Simulation summary

GGA-PBEsol predicts that a neutral V_Rb center in hexagonal RbBrCl2 [No. 194] (supercell size: 32 atoms, reference: pure elements) has an E_f of 4.77 eV.